DFT results

formula & space group & case & method & result \\
\hline
La$_{6}$Bi$_{3}$PSe$_{2}$ & No. 12 & - & DFT-HSE06 & calculated band gap 0.0 eV \\
Zr$_{6}$SnPb & No. 200 & - & MACE-MPA-0 (machine-learned potential) & longitudinal sound velocity v$_{l}$ (polycrystalline) 4.219 km s⁻¹; polycrystalline transverse sound velocity 2.260 km s⁻¹; θ$_{D}$ from the mean sound velocity 266.5 K \\
Y$_{4}$PtGa$_{3}$ & No. 44 & under an applied pressure of 1.5 GPa & DFT-PBEsol & electronic density of states near the Fermi level (within about 0.2 eV) 0.751 states/eV per atom \\
Ga$_{4}$B$_{3}$As$_{7}$ & No. 160 & ε$_{biax}$ = -2% in the (0001) plane & DFT-HSE06 & average volume per atom 18 Å³ per atom \\
MnMoP2 & P63/mmc & - & r2SCAN-L & magnetic moment 0.5 Bohr magnetons per atom \\
1T-TaTe2 & P-3m1 & - & r2SCAN+D3(BJ) & ΔE$_{f}$ -0.4 eV atom⁻¹ \\
Hf$_{2}$ReMn$_{3}$ & No. 166 & - & optB86b-vdW & magnetic moment 0.5 Bohr magnetons per atom \\
HfTaS2Te2 & P3m1 & - & DFT (LDA) & electronic density of states near the Fermi level (within about 0.2 eV) 0.577 states/eV per atom \\
Mn$_{2}$PdNiSb$_{2}$ & No. 160 & ε$_{biax}$ = +1% in the (0001) plane & MACE-MPA-0 (machine-learned potential) & average volume per atom 19 Å³ per atom \\
Li$_{2}$HfZr$_{3}$N$_{6}$ & No. 8 & under an applied pressure of 6 GPa & DFT-HSE06 & calculated lowest direct bandgap 2.857 eV \\
PbCa2NP & P4/mmm & - & DFT-r2SCAN & ρ 5.072 g/cm^3; average nearest-neighbour interatomic distance 2.584 Å; lattice parameter a 4.769 Å; c-axis length 4.784 Å; ⟨d⟩ from the Pb site to its 2 NNs 2.392 Å \\
ordered PbGe$_{0.75}$Sn$_{0.25}$ & No. 35 & - & TASK & electronic density of states near the Fermi level (within about 0.2 eV) 0.193 states/eV per atom \\
AgCuCdSiSe4 & I-4 & - & DFT-PBEsol & average volume per atom 23 Å³ per atom \\
Co$_{2}$Al$_{3}$ & No. 164 & ε$_{biax}$ = -1% in the (11-20) plane & MEAM (force field) & average volume per atom 13 Å³ per atom \\
Ca$_{2}$HfTiO$_{6}$ & No. 127 & - & MACE-MPA-0+D3(BJ) (machine-learned potential) & average volume per atom 12 Å³ per atom \\
TaCo & No. 123 & fixed TaPd cell & SevenNet-l3i5 (machine-learned potential) & Hill shear modulus 17.70 GPa; modulus of elasticity (Hill average) 50.03 GPa; C$_{11}$ 139.3 GPa; C$_{12}$ 61.92 GPa; C$_{13}$ 83.54 GPa; C$_{33}$ 134.7 GPa \\